cubic HfC (hafnium carbide) (Fm-3m), Ag impurity, chemical potentials bounded by the elemental phases or spontaneous vacancy formation, competing compounds not considered by RPBE on r²SCAN geometries (remark: the same calculation in r2SCAN missed its lab check; this route is in doubt) → equilibrium activation energy for diffusion by the Hf vacancy mechanism, relative to its most stable site (Hf-rich limit) 13.11 eV, C-rich equilibrium activation enthalpy of diffusion via V_Hf, with its most stable site as the zero of energy 9.75 eV